Calculated properties

formula, system, method, remark, C_Q(¹⁷O) [MHz]
InGaZnO4 in a low-density amorphous state at 4.75 g/cm³, "O atom (bonded to 1 In, 1 Ga and 1 Zn at 1.82 to 2.13 Å) (the lower in coupling of 2 such), defect-free quenched configuration #2", HSE06 on r2SCAN geometries, such values missed their lab check; a learned potential made the glass, 5.48